Simulation summary

optB88-vdW predicts that hexagonal Ca$_5$Ir$_3$O$_{12}$ (P$\bar{6}$2m, hexagonal) has an average DOS within approximately ±0.4 eV of the Fermi level of 0.542 states/eV per atom. r2SCAN+rVV10 predicts that Fe incorporated on the Mn sublattice (Fe$_\text{Mn}$) in cubic TiW$_2$Mn (F$\bar{4}$3m, cubic) (1 of 8 replaced) has a substitution energy E$_{sub}$ of 0.23 eV. PBEsol+D3(BJ) predicts that the (11$\bar{2}$0) facet of trigonal Cd$_3$ZnS$_2$Te$_2$ (P3m1, trigonal) (10.7-Å-thick slab) has an IP of 5.46 eV. PET-MAD-S 1.6+D3(BJ) (machine-learned potential) gives orthorhombic MgTa$_2$Se$_3$S (Pmn2$_1$, orthorhombic) a bulk modulus B of 82 GPa. PBEsol predicts that rhombohedral LaPd$_2$Ga (R$\bar{3}$m, rhombohedral) has a bulk modulus B of 95 GPa. r2SCAN gives CrRh5 (Amm2) a unit-cell parameter a of 4.265 angstrom, a unit cell dimension b of 8.058 angstrom, a lattice constant c of 4.652 angstrom, a mass per unit volume of 11.77 g/cm3, a mean NN distance of 2.630 angstrom and a mean interatomic distance between chromium and its 12 nearest neighbouring atoms of 2.655 angstrom. AM05 predicts that Sb substituting for Pd (site 2 of 2) in Ba2CaPd3O6 (Fmmm) (1 in 6) has a net spin magnetic moment per cell of 1 μ_B and a largest local magnetic moment (spin contribution) of 0.592 μ_B. PBEsol gives rhombohedral LiRhF$_6$ (R$\bar{3}$, rhombohedral) an average DOS within approximately ±0.4 eV of the Fermi level of 0.515 states/eV per atom, a spin polarisation in the vicinity of the Fermi level of -85.02 % and a largest local magnetic moment (spin contribution) of 1.147 μ_B.